First-principles data

RbAg2IrCl6 (R-3, No. 148), 193Ir Mössbauer parameters by r²SCAN+rVV10 -> quadrupole splitting (Ir) 0.10 mm/s, field gradient Vzz (Ir) 0.66 ×10²¹ V/m², field gradient's asymmetry (Ir) 0.00
CuAuTe4 (P2/c, No. 13), 197Au Mössbauer parameters by r²SCAN+rVV10 -> quadrupole splitting (Au) 2.27 mm/s, field gradient Vzz (Au) 21.1 ×10²¹ V/m², field gradient's asymmetry (Au) 0.28
TiIr4Zn3 (I4/mmm, No. 139), 193Ir Mössbauer parameters by DFT (r2SCAN) -> quadrupole splitting (Ir) -0.39 mm/s, field gradient Vzz (Ir) -2.48 ×10²¹ V/m², field gradient's asymmetry (Ir) 0.28
Sr3Ag2Au (Cmmm, No. 65), 197Au Mössbauer parameters by DFT (r2SCAN) -> quadrupole splitting (Au) -0.35 mm/s, field gradient Vzz (Au) -2.92 ×10²¹ V/m², field gradient's asymmetry (Au) 0.91
Sr4PdAu (C2/c, No. 15), 197Au Mössbauer parameters by r²SCAN+rVV10 -> quadrupole splitting (Au) 0.64 mm/s, field gradient Vzz (Au) 6.01 ×10²¹ V/m², field gradient's asymmetry (Au) 0.05
Sc4Pd3Au (R-3m), 197Au Mössbauer spectrum by DFT (r2SCAN) -> quadrupole splitting (Au) 0.10 mm/s, field gradient Vzz (Au) 0.97 ×10²¹ V/m², field gradient's asymmetry (Au) 0.00
Rh4Ir2Pt3 (C2/m), 193Ir Mössbauer spectrum by DFT (r2SCAN) -> quadrupole splitting (Ir) -0.27 mm/s, field gradient Vzz (Ir) -1.70 ×10²¹ V/m², field gradient's asymmetry (Ir) 0.49
ScPd4Au (Cmmm), 197Au Mössbauer spectrum by DFT (r2SCAN) -> quadrupole splitting (Au) -1.83 mm/s, field gradient Vzz (Au) -17.3 ×10²¹ V/m², field gradient's asymmetry (Au) 0.03
Sr2Pd3Au (R-3m, No. 166), 197Au Mössbauer parameters by DFT (r2SCAN) -> quadrupole splitting (Au) -3.47 mm/s, field gradient Vzz (Au) -32.7 ×10²¹ V/m², field gradient's asymmetry (Au) 0.00
YAuAl (P-6m2, No. 187), 197Au Mössbauer parameters by DFT (r2SCAN) -> quadrupole splitting (Au) 4.64 mm/s, field gradient Vzz (Au) 43.8 ×10²¹ V/m², field gradient's asymmetry (Au) 0.00
Nb3Rh2Au (P4/mmm), 197Au Mössbauer spectrum by DFT (r2SCAN) -> quadrupole splitting (Au) -2.08 mm/s, field gradient Vzz (Au) -19.6 ×10²¹ V/m², field gradient's asymmetry (Au) 0.00
NaAuP (C2/m), 197Au Mössbauer spectrum by DFT (r2SCAN) -> quadrupole splitting (Au) -6.12 mm/s, field gradient Vzz (Au) -52.7 ×10²¹ V/m², field gradient's asymmetry (Au) 0.77
C18H15F4IrNO (P-1, No. 2), 193Ir Mössbauer parameters by r²SCAN+rVV10 -> quadrupole splitting (Ir) 4.05 mm/s, field gradient Vzz (Ir) 25.2 ×10²¹ V/m², field gradient's asymmetry (Ir) 0.50
Ti2NbIr (P42/mmc, No. 131), 193Ir Mössbauer parameters by DFT (r2SCAN) -> quadrupole splitting (Ir) 1.02 mm/s, field gradient Vzz (Ir) 6.40 ×10²¹ V/m², field gradient's asymmetry (Ir) 0.48
RhIrSb6 (C2/m), 193Ir Mössbauer spectrum by r²SCAN+rVV10 -> quadrupole splitting (Ir) -0.54 mm/s, field gradient Vzz (Ir) -3.49 ×10²¹ V/m², field gradient's asymmetry (Ir) 0.07
TaIrAl (I4mm, No. 107), 193Ir Mössbauer parameters by DFT (r2SCAN) -> quadrupole splitting (Ir) 0.36 mm/s, field gradient Vzz (Ir) 2.30 ×10²¹ V/m², field gradient's asymmetry (Ir) 0.00